DFT results

Task: estimate the r²SCAN result for Cs3GdSb2O6 [P-3m1, no. 164].
Answer: formation energy -2.11 eV/atom

Task: estimate the r²SCAN result for NaAc(SO4)2 [P-1, no. 2].
Answer: formation energy -2.29 eV/atom

Task: estimate the r²SCAN result for K2AuO2 [I4/mmm, no. 139].
Answer: formation energy -1.06 eV/atom

Q: What does r²SCAN give for Mn13Ga9 [C2/m, no. 12]?
A: The formation energy is -0.18 eV/atom.

Q: What does r²SCAN give for Sc12Co6Sb [Im-3, no. 204]?
A: The formation energy is -0.29 eV/atom.

Q: What does r²SCAN give for HfZrCo [Fmmm, no. 69]?
A: The formation energy is -0.19 eV/atom.

Task: estimate the r²SCAN result for AcAuGe [P6_3/mmc, no. 194].
Answer: formation energy -0.95 eV/atom

Q: What does r²SCAN give for Sm3WO6(BO3) [P6_3, no. 173]?
A: The formation energy is -3.31 eV/atom.